Sr₂Zn₂I (No. 187); r2SCAN+rVV10; volume: 31 Å3/atom
RbNi3HgS2 (R-3m); DFT (r2SCAN); density: 5.62 g/cc; formation energy ΔEcp relative to the most competing phases: 41 meV atom⁻¹; E_coh: 3.54 eV atom⁻¹; DOS at EF: 0.43 per eV per atom
Ho₂AlGe₂ (No. 71); DFT (r2SCAN) (remark: 4f moments left out); net magnetic moment μ: 0.0 μ_B/atom
LiMgCd₃P₃ (No. 8); DFT (r2SCAN); electron effective mass for density of states calculations: 0.11 m0; minimum directional electron effective mass: 0.10 m0; m*e along the heaviest axis: 0.13 m0; splitting between the lowest and next conduction bands at the conduction band minimum: 1.36 eV; m*_DOS,h: 0.67 m0; minimum eigenvalue of the hole effective-mass tensor: 0.15 m0
CeTaN₃ (No. 161); DFT (PBEsol); mean relative phonon linewidth at 300 K (BTE, PBEsol): 3.4 %; lattice thermal conductivity along the least conductive direction at 300 K (BTE, PBEsol): 5.38 W/mK; lattice thermal conductivity anisotropy κ_max/κ_min at 300 K (PBEsol, BTE): 1.09; lattice thermal conductivity along the most conductive direction at 300 K from the Boltzmann transport equation with PBEsol: 5.86 W/mK; Λ50 (PBEsol phonon BTE, 300 K): 43.5 nm; average lattice thermal conductivity of the isotopically pure crystal at 300 K (BTE, PBEsol): 5.70 W/mK
PtTeICl (No. 11); optB86b-vdW; net magnetic moment μ: 0.0 μ_B/atom
Li₂RhBi (No. 216); DFT (PBEsol); density: 8.43 g/cc; DOS at EF: 0.48 per eV per atom
Hf₂V₂AlC₂N (No. 194); r2SCAN, from the Fermi surface; direction-averaged plasma frequency: 1.29 eV
VNiB₃ (No. 63); a learned potential, on a structure that the potential relaxed and DFT didn't; MLIP-relaxed volume (no DFT relaxation): 7.85 Å3/atom; MLIP formation energy (MLIP-relaxed structure, no DFT relaxation): -0.522 eV atom⁻¹; machine-learned force field energy above the hull of competing phases (MLFF-optimised geometry, not optimised by DFT): 6 meV atom⁻¹
LuCuO₂ (No. 194); DFT (r2SCAN); volume: 14 Å3/atom
CsGaO2 (Cm); r2SCAN, of the electrons alone, at long wavelengths; index of refraction (n): 1.675; optical anisotropy Δn: 0.035
ZnTlSb (No. 14), temperature: 300; Boltzmann equation in PET-MAD, on a structure that the potential relaxed and DFT didn't; mean lattice thermal conductivity κL at 300 K (BTE, machine learning potential): 0.65 W/mK; lattice thermal conductivity along the most conductive direction at 300 K from the Boltzmann transport equation with a machine-learned potential: 0.74 W/mK; lowest directional lattice thermal conductivity at 300 K from the Boltzmann transport equation with a machine-learning interatomic potential: 0.60 W/mK; max/min LTC anisotropy at 300 K (MLIP-BTE): 1.24; average isotopically pure lattice thermal conductivity at 300 K (BTE, machine-learning potential): 0.65 W/mK; avg. phonon linewidth/frequency (300 K, BTE, ML potential): 6.9 %
SrTa₂V₂O₁₁ (No. 8); r2SCAN, at 0 K, by one route; Ps: 5.4 μC cm⁻²
BaPt₃Ge (No. 99); DFT (r2SCAN); volume: 20 Å3/atom
ZnAu(CN)₃ (No. 46); DFT (r2SCAN); E_form: 0.2 eV atom⁻¹
ScSn₃ (No. 63), wavelength: 633, thickness: 10; DFT (PBEsol); colour coordinate b*: 2; C* value in CIELAB colour space: 3; solar absorptivity of a planar surface: 30 %; T_vis (daylight, 10 nm thick film): 17 %; spectral width of the hyperbolic region: 0.00 eV; difference in %R between polarizations (λ = 633 nm): 7 points
KTiIO₆ (No. 149); hybrid DFT (HSE06); calculated bandgap energy: 3.8 eV
Sr2IrSiC6 (P-6m2); DFT (r2SCAN); volume: 15 Å3/atom
K₄In₁₄Bi₉ (No. 160); r2SCAN+rVV10; E_form: -0.2 eV atom⁻¹
AgYTe₂ (No. 113); DFT (r2SCAN); static dielectric constant: 18
Cs₂BaCeO₄ (No. 12); DD-r2SCANH with spin-orbit coupling; smallest vertical gap relative to the band gap Eg, both from DD-r2SCANH: 0.13 eV
K₄HgP₂ (No. 166); r2SCAN+rVV10; density: 2.84 g/cc; formation energy ΔEcp relative to the most competing phases: -53 meV atom⁻¹; E_coh: 2.13 eV atom⁻¹
Sc3CoAl3Ge2 (P-62m); PBEsol with the coupling to phonons; Sommerfeld coefficient: 8.06 mJ/(mol K²)
Sr₂PbMoO₆ (No. 146); DFT (r2SCAN); calculated bandgap energy: 2.7 eV
Sr₂LuSbO₆ (No. 148); DFT (r2SCAN); density: 6.86 g/cc; formation energy ΔEcp relative to the most competing phases: -78 meV atom⁻¹; E_coh: 5.70 eV atom⁻¹; vs experiment: Sr2LuSbO6 (cubic, Fm-3m): density 6.9 g/cm³
BaSn2O3 (R-3m); DFT (r2SCAN); density: 5.04 g/cc; formation energy ΔEcp relative to the most competing phases: 246 meV atom⁻¹; E_coh: 4.65 eV atom⁻¹
LiLu₂O₂N (No. 164); DFT (r2SCAN); calculated bandgap energy: 2.4 eV
LiGeBr₃ (No. 148); DFT (PBEsol); net magnetic moment μ: 0.0 μ_B/atom
ThHfTiO₆ (No. 8); DFT (r2SCAN); volume: 14 Å3/atom
NaCa₄(BO₃)₃ (No. 40); DFT (r2SCAN); E_form: -3.0 eV atom⁻¹
YCuAl₃ (No. 107); DFT (r2SCAN); line resistivity at 8 nm linewidth and 300 K (square cross-section, r2SCAN): 34.7 micro-ohm cm
Th₃P₄ (No. 220); hybrid DFT (HSE06); calculated bandgap energy: 0.6 eV; vs experiment: band gap 0.43 eV (Th3P4 type)